With rev-vdW-DF2, we obtain for CH3 adsorbed on Ru/Si-terminated CsCl-type RuSi(110) precovered with 8.2 CH3 per nm² (0.97 nm² cell) (remark: the surface itself rearranges; the layer rearranges into a higher form than its reference, and a lower one may exist) a minimum bond length from adsorbed-species carbon to surface ruthenium of 2.20 Å and a longest C-H bond length in the adsorbate of 1.10 Å. Calculations on Ru(C6H6)(chd) adsorbed on Al/Ru-terminated RuAl(110) (chd: 1,3-cyclohexadiene) with rev-vdW-DF2 yield a minimum bond length from adsorbed-species carbon to surface ruthenium of 2.33 Å, a longest Ru-C bond length in the adsorbate of 2.33 Å and a maximum C-C bond length within the adsorbate of 1.54 Å.